Computed values

Calculations on tetragonal Si6Se (I-4m2, #119) with r2SCAN+rVV10 yield a density of 2.78 g/cc, an energy relative to the most stable decomposition products of 35 meV atom⁻¹ and an atomization energy per atom of 4.59 eV/atom.
With r2SCAN, we obtain for tetragonal BeZn3O4 (I-42m, #121) a density of 5.40 g/cc, an energy relative to the most stable decomposition products of 39 meV atom⁻¹ and an atomization energy per atom of 4.35 eV/atom.